First-principles data

AlInHgTe4 [I-4, no. 82] | GGA-PBEsol | electron effective mass 0.10 m_e
ZnMgSe2 [P-4m2, no. 115] | LDA | volume 23.4 Å3/atom
Zn2Cd2S3Te [P3m1, no. 156] | HSE | computed bandgap energy 0.42 eV
Al2Cu3Ni3 [P-4m2, no. 115], -1% (110) biaxial strain | GGA-PBEsol | ε_zz (z normal to the (110) plane) 0.849 %
CuAu-I ordered GaInAs2 [P-4m2, no. 115] | GGA-PBEsol | a-axis length 4.148 Å | c lattice constant 5.902 Å | ρ_calc 5.469 g/cm³ | average nearest-neighbour interatomic distance 2.513 Å
Al3BAs4 [P-43m, no. 215] | LDA (remark: without LO-TO splitting) | top zone-centre optical mode 535 cm-1
VTiSi4 [Amm2, no. 38], +1.5% [001] uniaxial strain | GGA-PBE | density of states N(E) averaged over approximately E_F ± 0.2 eV 0.534 states/eV per atom | total energy per atom referenced to zero strain 1.204 meV atom⁻¹ | uniaxial stress σ (positive in tension) 2.086 GPa
In4AsN3 [P-43m, no. 215], +0.75% [001] uniaxial strain | GGA-PBE | ρ_calc 6.322 g/cm³ | average nearest-neighbour interatomic distance 2.280 Å | minimum distance from As to its nearest neighbors 2.519 Å | longest As bond length in the first coordination shell 2.519 Å | avg. transverse strain ε_T -0.309 %